Simulation summary

Crystal & Symmetry & Case & Theory & Remark & Workfunction [eV] \\
\hline
Al$_{6}$Co$_{2}$Ni$_{3}$Pt & #10 & (100) surface plane, 18.3 Å film & PBEsol & - & 4.83 \\
Zr2TiMoSe8 & C2/m & sheet, 1 layer & HSE06 & doubtful & 5.40 \\
SnGeTe3 & P-31m & sheet, 2 layers & HSE06 & - & 5.03 \\
NbNi$_{2}$TiZn$_{2}$ & - & (10-10)-oriented slab, about 15 Å thick & PBEsol & - & 4.88 \\
Ta$_{3}$W & #166 & (0001) surface plane, 5.6 Å film & HSE06 & - & 3.70 \\
Sr3Rh4Zn2 & C2/m & (110) surface, 8.0 Å film & rev-vdW-DF2 & - & 3.22 \\
Sc2CuGe2 & C2/m & (010) surface, 8.1 Å film & PBEsol & - & 4.02 \\
S$_{2}$Sc$_{5}$ & #15 & (001) surface plane, 15.5 Å film & HSE06 & - & 3.35 \\
Al$_{6}$CoGe$_{2}$ & #189 & (10-10) surface plane, 5.7 Å film & HSE06 & - & 4.34 \\
Ti2NbPd8 & C2/m & (001) surface, 6.0 Å film & optB88-vdW & - & 4.11 \\
YSc2S3 & P-3m1 & (11-20) surface, 5.6 Å film & HSE12s & - & 2.61 \\
Pt$_{2}$RhRu$_{5}$ & #156 & (11-20) surface plane, 4.1 Å film & r²SCAN & - & 4.76 \\
Co$_{2}$La & #191 & (11-20) surface plane, 7.8 Å film & AM05 & - & 2.81 \\
Ni$_{2}$W & #71 & (110) surface plane, 10.6 Å film & v2-sregTM & - & 5.12 \\
Ag$_{2}$Al$_{2}$Sr & #139 & (100) surface plane, 4.3 Å film & HISS & - & 3.30 \\
Pd$_{3}$Pt$_{2}$Y & #166 & (0001) surface plane, 14.0 Å film & HSE06 & - & 4.17 \\
PdSbSr & - & (11-20)-oriented slab, about 9 Å thick (on the ordered crystal's own axes), with Bi for the outermost Sb & HSE06 & - & 3.95 \\
Ta4Ir5Zn & P4/mmm & (110) surface, 8.1 Å film & HSE06 & - & 4.60 \\
HfPdSb & #62 & (010) surface plane, 10.9 Å film & r²SCAN & - & 4.19 \\
AlY$_{6}$Zn$_{5}$ & #65 & (010) surface plane, 15.0 Å film & HSE06 & - & 3.56 \\
CuNi$_{2}$Sn$_{4}$ & #166 & (10-11) surface plane, 10.7 Å film & HSE06 & - & 4.41 \\
AuMgSr & #62 & (001) surface plane, 4.5 Å film & MS1 & doubtful & 2.37 \\
CoHf$_{2}$Si$_{2}$ & #12 & (010) surface plane, 5.8 Å film & EV93 & - & 3.82 \\
La$_{3}$Y$_{2}$ & #166 & (0001) surface plane, 14.6 Å film & HSE06 & - & 3.11 \\